Calculated properties

Crystal; System; Theory; Shortest distance from the molecule's O to the surface's Ti [Å]; Shortest distance from the molecule's C to the surface's Ti [Å]; Height of the precursor's Ru above the undisturbed layer's top heavy atom [Å]; Net Bader charge of the adsorbed molecule [e]
TiN(100) (clean surface); "tricarbonyl(2,3-dimethylbutadiene)ruthenium adsorbed on a full inhibitor layer of trimethoxy(propyl)silane (bound by Si(nPr)(OMe)3 → SiC5H13O2* + CH3O*; 1.7 per nm²), less one molecule per cell,, surface cell area 1.78 nm²"; r2SCAN+rVV10; 2.14; 2.14; -1.1; -1.17